First-principles data

DFT-PBEsol gives ordered CdSe₀.₅Te₀.₅ (R-3m, no. 166) (in the Sn₂SeTe lattice) a nearest-neighbor distance averaged over all atoms of 3.019 Å and a Cd-site bond length averaged over the 6 nearest neighbours of 3.054 Å. DFT-PBE predicts that In₂AlPAs₂ (I-4m2, no. 119) (in the In₂GaPAs₂ lattice) has a nearest-neighbor distance averaged over all atoms of 2.549 Å and an Al-site bond length averaged over the 4 nearest neighbours of 2.510 Å. r2SCAN+D3(BJ) gives ScNbSe2Te2 (P-6m2) (on the lattice of YNbSe2Te2) a nearest-neighbor distance averaged over all atoms of 2.771 Å and a Sc-site bond length averaged over the 6 nearest neighbours of 2.699 Å. DFT-PBEsol predicts that La2FeCoO6 (P-1) (+4.5% uniaxial strain along [100], other dimensions held) has a nearest-neighbor distance averaged over all atoms of 2.028 Å, a minimum first-shell coordination distance d_min of O of 1.913 Å and a largest O–ligand distance in the first coordination shell of 2.020 Å. DFT-PBEsol predicts that ZrMoCN (P3m1, no. 156) (shear strain of +4.5% between the [0001] and [11-20] directions) has a nearest-neighbor distance averaged over all atoms of 2.179 Å, a minimum first-shell coordination distance d_min of Zr of 2.257 Å and a largest Zr–ligand distance in the first coordination shell of 2.408 Å. DFT-PBE predicts that HfWC2 (P4/mmm) (on the lattice of HfNbC2) has a nearest-neighbor distance averaged over all atoms of 2.273 Å and a W-site bond length averaged over the 6 nearest neighbours of 2.281 Å. DFT-r2SCAN predicts that ordered Ba₀.₅Ca₀.₅SnO₃ (P4/mmm, no. 123) (in the BaPbSn₂O₆ lattice) has a nearest-neighbor distance averaged over all atoms of 2.210 Å and a Ca-site bond length averaged over the 12 nearest neighbours of 2.864 Å. DFT-PBE gives ordered NbAs₀.₅P₀.₅ (Pc, no. 7) (uniaxial strain ∥ [010]: +1.5%, transverse dimensions constant) a nearest-neighbor distance averaged over all atoms of 2.571 Å, a minimum first-shell coordination distance d_min of P of 2.566 Å and a largest P–ligand distance in the first coordination shell of 2.644 Å. rev-vdW-DF2 predicts that ordered GeS₀.₂₅Se₀.₅Te₀.₂₅ (Pm, no. 6) (uniaxial strain ∥ [010]: +1%, transverse dimensions constant) has a nearest-neighbor distance averaged over all atoms of 2.560 Å, a minimum first-shell coordination distance d_min of Se of 2.575 Å and a largest Se–ligand distance in the first coordination shell of 2.628 Å. r2SCAN+D3(BJ) gives arsenic triiodide (P6₃, no. 173) (in the PI₃ lattice) a nearest-neighbor distance averaged over all atoms of 2.591 Å and an As-site bond length averaged over the 3 nearest neighbours of 2.591 Å. DFT-PBEsol predicts that ordered In₀.₆₂₅Ga₀.₃₇₅ (Pmmm, no. 47) (shear strain of +4.5% between the [001] and [010] directions) has a nearest-neighbor distance averaged over all atoms of 3.061 Å, a minimum first-shell coordination distance d_min of Ga of 3.031 Å and a largest Ga–ligand distance in the first coordination shell of 3.462 Å. DFT-PBE gives La₃YO₆ (P3m1, no. 156) (+1% biaxial (0001) strain at constant perpendicular cell length) a nearest-neighbor distance averaged over all atoms of 2.398 Å, a minimum first-shell coordination distance d_min of La of 2.345 Å and a largest La–ligand distance in the first coordination shell of 2.697 Å. DFT-PBEsol predicts that Zr₂NbCN₂ (Immm, no. 71) (in the Ti₂NbCN₂ lattice) has a nearest-neighbor distance averaged over all atoms of 2.137 Å and a Zr-site bond length averaged over the 6 nearest neighbours of 2.155 Å. PBE+D3(BJ) gives 1T-tantalum disulfide (P-3m1, no. 164) (uniaxial strain ∥ [1-100]: +1%, transverse dimensions constant) a nearest-neighbor distance averaged over all atoms of 2.467 Å, a minimum first-shell coordination distance d_min of Ta of 2.467 Å and a largest Ta–ligand distance in the first coordination shell of 2.472 Å. PBE+D3(BJ) predicts that ordered In₀.₇₅Ga₀.₂₅Te₀.₅Se₀.₅ (P3m1, no. 156) (uniaxial strain ∥ [1-100]: -4.5%, transverse dimensions constant) has a nearest-neighbor distance averaged over all atoms of 2.672 Å, a minimum first-shell coordination distance d_min of Ga of 2.609 Å and a largest Ga–ligand distance in the first coordination shell of 2.669 Å. rev-vdW-DF2 gives PbGeO₂ (Cm, no. 8) (in the SnGeO₂ lattice) a nearest-neighbor distance averaged over all atoms of 2.013 Å and a Pb-site bond length averaged over the 4 nearest neighbours of 2.377 Å. DFT-r2SCAN predicts that Ge₂Si (Imma, no. 74) (shear strain of +0.75% between the [001] and [100] directions) has a nearest-neighbor distance averaged over all atoms of 2.407 Å, a minimum first-shell coordination distance d_min of Ge of 2.410 Å and a largest Ge–ligand distance in the first coordination shell of 2.448 Å. DFT (LDA) gives VWO₅ (I4mm, no. 107) (in the ZrWO₅ lattice) a nearest-neighbor distance averaged over all atoms of 1.892 Å and a V-site bond length averaged over the 5 nearest neighbours of 1.924 Å. DFT-PBE gives NaY₂Zn₈In (Pmm2, no. 25) (uniaxial strain ∥ [001]: +1.6%, transverse dimensions constant) a nearest-neighbor distance averaged over all atoms of 2.757 Å, a minimum first-shell coordination distance d_min of Zn of 2.590 Å and a largest Zn–ligand distance in the first coordination shell of 3.279 Å. DFT (LDA) gives an isolated sheet of MoReS₄ (biaxially strained in plane by +1%) a nearest-neighbor distance averaged over all atoms of 2.367 Å, a vertical distance between the top and bottom atoms of 3.250 Å, a minimum first-shell coordination distance d_min of Mo of 2.379 Å and a largest Mo–ligand distance in the first coordination shell of 2.431 Å. DFT-PBEsol gives MnFe₂Pd₄Ni₅ (Pmm2, no. 25) (+2% biaxial (001) strain at constant perpendicular cell length) a nearest-neighbor distance averaged over all atoms of 2.584 Å, a minimum first-shell coordination distance d_min of Ni of 2.543 Å and a largest Ni–ligand distance in the first coordination shell of 2.715 Å. DFT-PBEsol predicts that a sheet of Cr3S4 has a nearest-neighbor distance averaged over all atoms of 2.353 Å, a vertical distance between the top and bottom atoms of 8.474 Å, a unit-cell edge length a of 3.388 Å and an average S-site bond length (first coordination sphere) of 2.416 Å. rev-vdW-DF2 gives Ga₂SeTe₂ (R3m, no. 160) (in the Sb₂SeTe₂ lattice) a nearest-neighbor distance averaged over all atoms of 2.818 Å and a Ga-site bond length averaged over the 6 nearest neighbours of 2.927 Å. DFT-PBEsol predicts that CoFe (R-3m, no. 166) (uniaxial strain ∥ [0001]: +1.5%, transverse dimensions constant) has a nearest-neighbor distance averaged over all atoms of 2.489 Å, a minimum first-shell coordination distance d_min of Co of 2.489 Å and a largest Co–ligand distance in the first coordination shell of 2.498 Å. DFT-PBEsol predicts that an isolated sheet of BiInSe₂Te (biaxially strained in plane by +1%) has a nearest-neighbor distance averaged over all atoms of 2.840 Å, a vertical distance between the top and bottom atoms of 6.877 Å, a minimum first-shell coordination distance d_min of In of 2.706 Å and a largest In–ligand distance in the first coordination shell of 2.706 Å. DFT-PBEsol predicts that ordered FeGe₀.₂₅Si₀.₇₅ (R3, no. 146) (+2% biaxial (0001) strain at constant perpendicular cell length) has a nearest-neighbor distance averaged over all atoms of 2.312 Å, a minimum first-shell coordination distance d_min of Fe of 2.309 Å and a largest Fe–ligand distance in the first coordination shell of 2.805 Å. DFT (LDA) gives Sr₃CdIrO₆ (R-3c, no. 167) (+1.6% biaxial (0001) strain at constant perpendicular cell length) a nearest-neighbor distance averaged over all atoms of 2.174 Å, a minimum first-shell coordination distance d_min of O of 2.010 Å and a largest O–ligand distance in the first coordination shell of 2.010 Å. DFT-r2SCAN gives ordered TiSi₀.₅Ge₀.₅O₄ (Immm, no. 71) (+1.5% biaxial (001) strain at constant perpendicular cell length) a nearest-neighbor distance averaged over all atoms of 1.865 Å, a minimum first-shell coordination distance d_min of Ge of 1.906 Å and a largest Ge–ligand distance in the first coordination shell of 1.924 Å. DFT-PBE predicts that CuAu-I-type PtMn (shear strain of +3% between the [100] and [001] directions) has a nearest-neighbor distance averaged over all atoms of 2.693 Å, a minimum first-shell coordination distance d_min of Mn of 2.693 Å and a largest Mn–ligand distance in the first coordination shell of 2.795 Å. DFT-PBEsol predicts that monoclinic InGaO3 (C2/m) (+1.6% biaxial strain in the (001) plane, other dimensions held) has a nearest-neighbor distance averaged over all atoms of 1.916 Å, a minimum first-shell coordination distance d_min of In of 2.122 Å and a largest In–ligand distance in the first coordination shell of 2.281 Å. DFT-PBE predicts that PdNiGeSi (Pmn21) (+1% biaxial strain in the (100) plane, other dimensions held) has a nearest-neighbor distance averaged over all atoms of 2.421 Å, a minimum first-shell coordination distance d_min of Pd of 2.475 Å and a largest Pd–ligand distance in the first coordination shell of 2.865 Å. DFT-PBEsol predicts that HfTa2O6 (P-3m1) (on the lattice of HfZr2O6) has a nearest-neighbor distance averaged over all atoms of 2.171 Å and a Ta-site bond length averaged over the 8 nearest neighbours of 2.176 Å.